| Crystal | Space group | System | Functional | Remark | Result |
|---|---|---|---|---|---|
| Pt₂Ni₉Ge | #139 | I4/mmm order with 67% unlike pairs | SevenNet-l3i5 (machine-learned potential) | - | Voigt–Reuss–Hill shear modulus 69.61 GPa; polycrystalline Young's modulus (Hill) 187.7 GPa; Γ-point frequency of the computational cell's topmost phonon branch 273.2 cm^-1; energy relative to the P4/mmm ordering 9.778 meV/atom; isotropic Poisson ratio (VRH) 0.348; speed of sound (longitudinal, polycrystalline) 5.083 km s⁻¹ |
| LiScPdGe | #215 | -0.5% biaxial strain in the (111) plane | DFT-PBEsol | - | volume per atom 15.9 Å³/atom |
| neodymium tritelluride | #63 | - | HSE06+D3(BJ) | - | theoretical band gap Eg 0.00 eV |
| Mn₂Ir₄TlAl | #123 | - | DFT-PBEsol | not the ground state | speed of sound (longitudinal, polycrystalline) 4.696 km s⁻¹; vt (polycrystal) 2.457 km s⁻¹; Debye temperature derived from elastic moduli 336.5 K |